Calculated properties

[r2SCAN+U+rVV10] triclinic Cl5 Fe1 Tl1 (P-1, no. 2): electron effective mass = 3.20 m_e